With PW6B95-D3(BJ)//ωB97X-D3(BJ), we obtain for the protonolysis reaction Zn(C$_2$H$_5$)$_2$(g) + HCOOH(g) → Zn(C$_2$H$_5$)(HCOO)(g) + C$_2$H$_6$(g) a reaction enthalpy at 298 K of -140.0 kJ/mol.

With LAK with a full core hole on r2SCAN geometries, we obtain for an O atom (neighbours Ga at 1.85 Å (which has 3 O), Zn at 1.99 Å (4 O), In at 2.17 Å (5 O); 2.41 Å from the defect) at an O vacancy (charge 0; the missing O was bonded to 1 In, 2 Ga and 1 Zn; nearest metals Ga at 1.7 Å, Ga at 1.7 Å, Zn at 1.8 Å, In at 2.7 Å and Ga at 3.2 Å) in amorphous phase of In-Ga-Zn-O with 1:3:6 cation stoichiometry (1 eV line broadening, absolute energy scale set by the measured peak of ZnO) (remark: such values missed their lab check; a learned potential made the glass) an onset of the O K-edge absorption (where the cross-section reaches 0.25 Mb) of 531.32 eV, a centroid of the O K-edge absorption (over 528 to 548 eV) of 538.48 eV, a peak energy of the O K-edge absorption (1st of 3 peaks) of 532.2 eV, a peak energy of the O K-edge absorption (2nd of 3 peaks) of 534.1 eV and a peak energy of the O K-edge absorption (3rd of 3 peaks) of 541.0 eV.

With rev-vdW-DF2 on r2SCAN+rVV10 geometries, we obtain for the reaction Si-Si + HF → Si-F + H-Si of one molecule with one Si-Si bond in amorphous silicon nitride with excess silicon and 13 at.% incorporated H (SiN:H, simulated as Si$_{52}$N$_{56}$H$_{16}$) (bond with min. E$_{TS}$ among those tested) (remark: barely checked against measurements; the glass is a bond-switching model; probably about 0.2 eV too low, to judge by coupled cluster on molecules) an activation barrier (from the molecule's lowest state beside the bond) of 1.01 eV.

Calculations on a Cl atom (in Cl2Ti; bonded to Ti; accepting an H bond from O; one of 2 alike) of the adsorbed product of the step O-H* + O-TiCl3* → (O)2TiCl2* + HCl (earlier: TiCl4 binds at O-H and loses Cl as HCl) on anatase TiO$_2$(001) hydroxylated to 4.7 terminal OH groups/nm² (surface coverage 0.78 nm⁻²) with HSE06 ΔSCF on r2SCAN+rVV10 geometries (remark: not checked against measurements; the real surface's full reconstruction is left out; the product may have lower forms) yield a core-level Cl 2p3/2 binding-energy shift (relative to Cl bonded to Ti in gaseous TiCl4) of -1.56 eV.